{"compound": "TiGe2/N-terminated diamond (100) metal-semiconductor junction", "method": "r2SCAN", "γ_int [J/m²]": 2.52}
{"compound": "Ga0.8Al0.2O1.09N0.27/4H-SiC heterojunction", "method": "r²SCAN with hybrid band edges", "remark": "a learned potential made the glass; this method failed a lab check: barrier for electrons", "CBO (Ga0.8Al0.2O1.09N0.27 relative to 4H-SiC) [eV]": -0.943}